Simulation summary

Q: What does HSE06 hybrid DFT give for a sheet of In6TeS5 (remark: doubtful)?
A: The ionization energy is 6.50 eV.

Task: estimate the DFT (PBEsol) result for the (100) PdSeS surface (space group No. 29) (5.8 Å thick layer).
Answer: ionization energy 5.37 eV

Q: What does DFT (PBE) give for the (100) Al₂SeS surface (space group No. 31) (7.5 Å thick layer)?
A: The ionization energy is 5.94 eV.

Q: What does DFT (PBEsol) give for the (010) CdZn₂SSe₂ surface (space group No. 8) (8.1 Å thick layer)?
A: The ionization energy is 5.83 eV.

Task: estimate the DFT-LDA result for a slab model of the (112̄0) surface of sodium yttrium tetrafluoride (~8 Å thick ({110} of the parent cubic lattice), outermost Y replaced by Sc).
Answer: ionization energy 8.50 eV

Task: estimate the HSE06 hybrid DFT result for a gallium atom occupying a tungsten lattice site (Ga(W)) in a sheet of WMoS₄ (25% Ga-doped).
Answer: ionization energy 6.13 eV

Q: What does DFT (PBE) give for the (010) SnSi₂Ge₃ surface (space group No. 44) (hydrogen-terminated film, 12.3 Å thick)?
A: The ionization energy is 4.23 eV.

Q: What does r2SCAN meta-GGA give for the (101̄1) titanium(IV) oxide surface (space group No. 180) (7.8 Å thick layer)?
A: The ionization energy is 8.24 eV.
Experiment gives TiO2 (anatase, I41/amd) an ionisation energy of 7.3 eV (valence band maximum relative to vacuum).

Task: estimate the DFT (PBEsol) result for a sheet of Al4In2TeSe3S2 (remark: doubtful).
Answer: ionization energy 6.00 eV

Q: What does PBEsol+D3(BJ) give for the (11-20) surface of GaAlO3 (space group R3c) (7.3 Å film)?
A: The ionization energy is 7.09 eV.

Task: estimate the DFT (PBE) result for the (100) GeSiO₄ surface (space group No. 113) (6.5 Å thick layer).
Answer: ionization energy 8.28 eV

Q: What does DFT (PBE) give for a two-dimensional (2D) nanosheet of BiSbSTe₂ (remark: doubtful)?
A: The ionization energy is 5.91 eV.

Q: What does DFT (PBEsol) give for the (112̄0) ScInN₂ surface (space group No. 156) (7.1 Å thick layer)?
A: The ionization energy is 4.65 eV.

Q: What does PBEsol+D3(BJ) give for a (001) slab of strontianite (strontium carbonate) (16.8 Å thick layer)?
A: The ionization energy is 4.09 eV.

Task: estimate the HSE06 hybrid DFT result for the (010) Pb₃Se₂Te surface (space group No. 11) (8.8 Å thick layer).
Answer: ionization energy 5.08 eV

Task: estimate the WC result for a (111) slab of vacancy-ordered double perovskite rubidium hexabromostannate(IV) (12.3 Å thick layer).
Answer: ionization energy 6.24 eV

Task: estimate the PBE+D3(BJ) result for a two-dimensional (2D) nanosheet of 1T-stannic selenide (N = 3 layers).
Answer: ionization energy 5.90 eV

Q: What does r2SCAN+D4 give for the (112̄0) Cd₂SSe surface (space group No. 156) (8.6 Å thick layer)?
A: The ionization energy is 6.27 eV.

Q: What does HSE06@PBE give for a two-dimensional (2D) nanosheet of HfZrS₂Se₂ (space group No. 8) (thickness 1 layer)?
A: The ionization energy is 6.17 eV.

Task: estimate the PBE+D3 result for the (110) K₂RbCl₃ surface (space group No. 139) (12.7 Å thick layer).
Answer: ionization energy 6.15 eV

Q: What does DFT (PBE) give for the (110) chalcopyrite copper indium disulfide surface (7.8 Å thick layer)?
A: The ionization energy is 4.93 eV.
When CuInS2 (I-42d) is measured, the ionisation energy is 5.05 eV.

Q: What does SCAN give for the (100) rubidium germanium trichloride surface (space group No. 11) (10.9 Å thick layer)?
A: The ionization energy is 6.17 eV.

Q: What does DFT (PBEsol) give for the (010) surface of In2Ga2AlP5 (space group Cm) (5.9 Å film)?
A: The ionization energy is 5.40 eV.

Task: estimate the DFT (PBE) result for the (112̄0) Al₅PAs₄ surface (space group No. 160) (6.0 Å thick layer).
Answer: ionization energy 5.39 eV